DFT results

r²SCAN+rVV10 predicts that Tl-site Cd in Tl2BaS2 [R-3m, no. 166] (on 1 of 14 sublattice sites) has a substitutional energy of 0.71 eV. DFT (r2SCAN) predicts that Al-site In (next to 4 As) in Al3GaPAs3 [Amm2, no. 38] (on 1 of 18 sublattice sites) has a substitutional energy of 0.72 eV.